Calculated properties

wurtzite GaN (P63mc), Mn on Ga's site next to S on N's site, charge +1, spin 2, about Cs symmetry, nucleus: Ga with 4 N at 1.93 to 1.96 Å, 3.28 Å from the atom with the most spin, mean of 2 alike / PBEsol on HSE06 geometries / e²qQ/h for ⁶⁹Ga: -5.90 MHz / atomic spin population (Voronoi partitioning): 0.014 electrons
beta-Ga2O3 (No. 12), Tc at the Ga position, charge +2, spin 1, on the Ga site with 6 O at a mean 2.00 Å, about C1 symmetry, nucleus: Ga with 4 O at 1.81 to 1.91 Å, 3.41 Å from the atom with the most spin / PBEsol on HSE06 geometries / e²qQ/h for ⁶⁹Ga: 30.3 MHz / atomic spin population (Voronoi partitioning): 0.007 electrons